MACE-MPA-0 (machine-learned potential) gives trigonal Pt2NiAgAl6 in P3m1 a compression modulus of 131 GPa.
HSE06+D3 predicts that cubic xenon (Xe) in Im-3m has a lattice parameter along the a axis of 5.262 Å, a crystallographic density Dx of 2.993 g/cm^3, a nearest-neighbor distance averaged over all atoms of 4.557 Å, a d_min(Xe–first shell) of 4.557 Å and a distance from Xe to its farthest first-shell neighbor of 4.557 Å. In the lab, Xe (fcc, Fm-3m) shows a density of 3.66 g/cm³ (88 K).
PET-OMAD-S+D3(BJ) (machine-learned potential) predicts that CdZn3S3Se in Cm has a Hill-averaged shear modulus GH of 26.18 GPa, a Young's modulus (Voigt–Reuss–Hill average) of 70.13 GPa, a ν (Hill average) of 0.340, a polycrystalline P-wave velocity of 4.712 km s⁻¹, a polycrystalline transverse sound velocity of 2.322 km s⁻¹ and a Debye temperature from elastic wave velocities of 282.8 K.
optPBE-vdW gives tetragonal TiCr2Pd9 in P4/mmm (remark: doubtful: it includes the strain energy of another functional's geometry) an E_f of -0.26 eV per atom.
PBEsol predicts that La4MgIn3 in R-3m has a compression modulus of 49 GPa.
LDA predicts that Heusler MnCo2Si in Fm-3m (-2% biaxial strain in the (111) plane) (remark: doubtful: the smearing may have much effect on the result) has a net magnetic moment μ of 1.24 Bohr magnetons per atom. Experiment gives unstrained MnCo2Si (L2_1 Heusler, Fm-3m) a saturation moment per atom of 1.25 μB.
MACE-MPA-0 (machine-learned potential) predicts that tetragonal Fe14CoPd in I4/mmm has an E_f of 0.02 eV per atom.
PBEsol predicts that PbGeSeO6 in P312 (on the lattice of PbGeTeO6) has a c33 of 106.2 GPa, a c44 of 36.77 GPa, a ν (Hill average) of 0.258, a polycrystalline P-wave velocity of 4.946 km s⁻¹, a polycrystalline transverse sound velocity of 2.826 km s⁻¹ and a Debye temperature from elastic wave velocities of 390.6 K.